First-principles data

CrGaSe3 [P2_1/m], ultrathin sheet, 1 layer by r2SCAN+rVV10 (remark: doubtful) → CBM effective mass 1.06 m0
ZrS2Br2 [P-1], sheet, 2 layers by r2SCAN+D3(BJ)-ATM → CBM effective mass 3.27 m0
ordered ZnAl0.5In0.5NO [Pc] by r2SCAN → CBM effective mass 0.19 m0
Ca2MgTeS2 [Immm] by r2SCAN+D3(BJ) (remark: doubtful) → CBM effective mass 0.45 m0